r²SCAN-D4/SMD//B3LYP-D4 run on Si–N bond cleavage in Si(CH₃)(NH₂)₂-NHSiH₃ (a cluster model of SiCN) by HF in aqueous solution, 3 added explicit waters, c(etchant) = 1 mol/L, associative path instead of the lowest path located (remark: this method missed its lab check; ωB97M-V's Si-N barriers are far below those from measured etch rates) finished: overall free-energy barrier ΔG‡ (25 °C, largest climb from the reactants or any earlier minimum) = 67.3 kJ mol⁻¹
RPBE run on ZrAl (space group Cmcm), Zr–vacancy pair on the Al sublattice (remark: not checked against measurements) finished: complex binding energy (Al vacancy and Zr on Al's site, > 0 is attractive) = 0.34 eV
r²SCAN-D4//ωB97X-D3(BJ) run on the gas-phase dissociative ionization e⁻ + MoCl(OEt) → Mo(OEt) + Cl⁺ + 2 e⁻ (remark: not checked against measurements) finished: thermodynamic energy threshold E_thr at 0 K = 17.35 eV
r²SCAN+rVV10 run on (Ca, Hf)-codoped w-AlN with Ca on 16.7% and Hf on 16.7% of cation sites, (0001) film, equibiaxial strain -3%, one SQS realization, cell contents Al₃₂Ca₈Hf₈N₄₈ (remark: this method missed its lab check) finished: high-frequency dielectric constant perpendicular to the c axis = 4.97, high-frequency dielectric constant parallel to the c axis = 5.13
ωB97X-D3(BJ) run on gaseous GeCl2(py)⁻, doublet, anion of: dichloro(pyridine)germanium finished: zero point energy (ZPE) = 2.453 eV
transition-state theory on r²SCAN+rVV10 run on bare Ru(0001), reaction [C2H3O2]* + Hf(NO3)4 → NO3* + [C2H3O2]Hf(NO3)3* at a full inhibitor layer of acetic acid (bound by AcOH → C2H3O2* + ½ H2; 7.6 per nm²), 1.57 nm² cell, gas at 10 Pa (remark: not checked against measurements; a product has no bond to the surface, and might desorb; an inhibitor lifts off the surface, over an unknown barrier; an unconfirmed saddle; the adsorbed precursor is ionized, so this holds only at about one per cell; the product can fall back, so it assumes a further step that takes 1 s; with estimated vibrations) finished: log₁₀ of the net reaction rate per surface site (s⁻¹) at 150 °C, side reactions ignored = -0.7, log₁₀ of the net reaction rate per surface site (s⁻¹) at 250 °C, side reactions ignored = -3.3, log₁₀ of the net reaction rate per surface site (s⁻¹) at 350 °C, side reactions ignored = -5.2
rev-vdW-DF2 run on the reaction SiCl2I2* → SiClI2* + Cl* on Si-terminated TiSi(210) (axes b < c < a) (remark: this method missed its lab check; it probably has a faster way to split; no saddle was found on the path) finished: maximum energy along the proposed reaction path, relative to the gas-phase reactant = -1.90 eV
r²SCAN+rVV10 run on stepped Si(001)-(2×1) (rebonded SB steps, otherwise clean), reaction SiH2Cl* → SiHCl* + H* (decomposition of an adsorbed fragment; the group's H moves to a surface Si atom that is two bonds from its site, and its Si atom bonds to a surface Si atom that is bonded to its site) at two neighbouring rebonded atoms at a step's foot (Si-SiH2Cl and Si-Cl), slab model with a 4.73 nm² lateral cell (remark: this method missed its lab check on barriers; a bare dimer is flat rather than buckled in some state; the steps were kept buckled, though a level form with spins is lower in some methods) finished: reaction barrier = 0.72 eV, activation energy of the reverse reaction = 1.40 eV, overall barrier height, largest energy difference between any state and a later, higher one = 0.72 eV